Compound, Space group, Theory, Polycrystalline shear modulus in the Voigt-Reuss-Hill approximation [GPa], Young's modulus (Voigt–Reuss–Hill average) [GPa], Poisson's ratio from the Hill-averaged bulk and shear moduli, "Speed of sound (longitudinal, polycrystalline) [km/s]", Polycrystalline transverse sound velocity [km/s], θD from elastic constants [K]
Pb₄CGe₃, Amm2, PET-OMAD-S (machine-learned potential), 9.58, 25.39, 0.325, 2.252, 1.146, 122.9